We ran r²SCAN+rVV10 on a surface Ir atom (bonded to 9 Ir, and to C of the adsorbate; 0.1 Å above the adsorbate-free surface's top heavy atom; one of 3 alike) beside intact adsorbed HfCp(NMe2)3 on clean (111) surface of iridium (coverage = 0.98/nm2) (remark: partly dissociated, with a bond stretched by over 18%) and found that its d_min(Ir–Ir) is 2.69 Å, its maximum Ir–Ir bond length is 2.81 Å and its Ir(surface)-C(adsorbate) bond distance is 2.20 Å.